When a single Al atom adsorbed at the B step edge (triangular microfacet) of Rh(111) is calculated with RPBE (remark: the same calculation in r2SCAN+rVV10 missed its lab check on metal adatoms), the adsorption energy at the step's foot, from the free atom (negative if bound) is -4.753 eV.